First-principles data

hydroxylated anatase TiO2(001) surface (4.7 terminal OH/nm²), surface Ti atom (bonded to 5 O, and to O of the adsorbate; 1.5 Å below the adsorbate-free surface's top heavy atom) beside the adsorbed product of the step O-Ti(OiPr)3* + H2O → O-Ti(OH)(OiPr)2* + iPrOH (earlier: Ti(OiPr)4 binds at O-H and loses OiPr as iPrOH), coverage 0.78 per nm² by HSE06 ΔSCF on r2SCAN+rVV10 geometries (remark: its lab check passed, but had no case like this; the real surface's full reconstruction is left out; the product may have lower forms; less sure for a transition metal in a compound) -> core-level Ti 2p3/2 binding-energy shift (relative to the substrate's own line) -0.22 eV
the gas-phase dissociative ionization e⁻ + c-Si5H10 → H9Si5 (SMILES [SiH]1[SiH2][SiH2][SiH2][SiH2]1) + H⁺ + 2 e⁻, parent molecule: cyclopentasilane by CCSD(T)//ωB97X-D3(BJ) (remark: not checked against measurements) -> thermochemical threshold energy at 0 K 17.25 eV
rhombohedral LiNbO3 (R3c, no. 161), LiNbO3-type structure, in tension along [10-1-1], other stresses relaxed by r²SCAN -> Young's modulus (at small strain) 160 GPa
isolated neutral Ba–Pt diatomic system, lowest electronic state found, relative to the separate atoms by scalar-relativistic r2SCAN (remark: not checked against measurements; lacks spin-orbit coupling, which matters here) -> interaction energy (2 Å apart) -2.684 eV, interaction energy (2.2 Å apart) -4.718 eV
gas-phase reaction TiF2(OH)2 → TiF(OH)2 + F by PBE0-D3(BJ) -> bond dissociation enthalpy at 298 K 547.1 kJ/mol, reaction entropy at 298 K and 1 bar 135 J/(mol K)
surface dissociation step CH3NH2* + * → CH3NH* + H* on Hf/N-terminated HfN(100) by r2SCAN+rVV10//rev-vdW-DF2 (remark: the same calculation in rev-vdW-DF2 missed its lab check; the program warned about an electronic state; the barrier may be too low, as DFT didn't follow the whole path) -> activation barrier from the adsorbed reactant 1.06 eV, energy of the transition state relative to the gas-phase reactant -0.29 eV
amorphous Si3N4, surface groups: 4.3 NH2/nm² + 4.3 NH/nm², reaction N-H* + Ru(EtCp)2 → N-Ru(EtCp)* + EtCpH (Ru(EtCp)2 = bis(ethylcyclopentadienyl)ruthenium) at a full inhibitor layer of CF3COOH (bound by CF3COOH + NH2* → C2O2F3* + NH3; 3.4 per nm²), less one molecule per cell,, 1.16 nm² cell, gas at 10 Pa by transition-state theory on optB88-vdW//r2SCAN+rVV10 (remark: not checked against measurements; its edge-sharing tetrahedra may be unusually reactive; one patch of a glass that a learned potential made; the slab has a lower form; with estimated vibrations) -> Arrhenius activation energy of the reaction from the adsorbed state (250 °C) 2.77 eV, log10 of the rate constant of the reaction from the adsorbed state in s⁻¹ (250 °C) -13.7, log10 of the reverse rate constant in s⁻¹ (250 °C) 7.8, Arrhenius activation energy of desorption of the gaseous product (250 °C) 0.90 eV, log10 of the rate constant of desorption of the gaseous product in s⁻¹ (250 °C) 9.8, log10 of the reaction probability per collision (250 °C) -22.2
Al(Me-amd) adsorbed on Ir(111), Me-amd: N,N'-dimethylacetamidinate by rev-vdW-DF2 -> shortest bond from adsorbate Al to surface Ir 2.46 Å, Al-N bond length within the adsorbate 1.92 Å, longest C-N bond length within the adsorbate 1.45 Å, Al-C bond length within the adsorbate 2.34 Å, C-C bond length within the adsorbate 1.49 Å